First-principles data

When neutral interstitial C in LaY (R3m) (24-atom cell) is calculated with r²SCAN+D3(BJ), the density of states within about 0.4 eV of the Fermi energy is 1.388 states/eV per atom.
When a neutral Al-on-Ag antisite defect in AgAl3 (Cmmm) (32-atom cell) is calculated with revPBE+D3(BJ), the density of states within about 0.4 eV of the Fermi energy is 0.360 states/eV per atom.